Simulation summary

[DFT (PBEsol)] ILi2O6Y [R-3], at 8 GPa (remark: without LO-TO splitting): highest Γ-point phonon frequency = 778 cm-1
[MACE-MPA-0 (machine-learned potential)] AlLiO4Zn2 [I-42m] (remark: without LO-TO splitting): highest Γ-point phonon frequency = 664 cm-1